Compound & Symmetry & System & Theory & Remark & Result \\
\hline
Ge2STe & Pmc21 & sheet, 2 layers & r2SCAN+rVV10 & doubtful & electron effective mass 0.54 mₑ \\
Sr₂Pt₄Ga₃Si & C222 & - & DFT-PBEsol & - & density of states within about 0.4 eV of the Fermi energy 0.447 states/eV per atom \\